{"compound": "H-covered Si(001)-2×1", "system": "band of the wag of BH2 bonded to two Ge (one mode per cell) at the reacting site after the step BH3(g) + H* → BH2* + H2(g) (at a surface Ge atom next to Ge), 2.4 nm² cell", "method": "rev-vdW-DF2", "remark": "not checked against measurements; the product may have lower forms", "infrared intensity (per cell, field normal to the surface) [km/mol]": 2.1}